Task: estimate the r2SCAN result for Ba2Ta3Nb12O32 [R3].
Answer: energy of formation -2.9 eV/atom

Q: What does r2SCAN give for Ba$_6$O$_8$Th [Fm-3m]?
A: The energy of formation is -3.0 eV/atom.

Task: estimate the optB86b-vdW result for AgBiO$_6$Ti$_2$ [Pmc2$_1$].
Answer: energy of formation -2.3 eV/atom

Q: What does vdW-DF-cx give for PaPo$_2$Te$_3$ [Cmcm]?
A: The energy of formation is -0.4 eV/atom.

Q: What does r2SCAN give for Be$_3$P$_4$SeSn$_2$ [I-4m2]?
A: The energy of formation is -0.4 eV/atom.

Task: estimate the PBEsol result for H$_6$Th$_2$Y [Immm].
Answer: energy of formation -0.6 eV/atom

Q: What does r2SCAN+U give for trirutile Fe$_2$O$_6$Te?
A: The energy of formation is -1.5 eV/atom.

Task: estimate the r2SCAN result for Cs4HgGa2SiTe8 [Cc].
Answer: energy of formation -0.8 eV/atom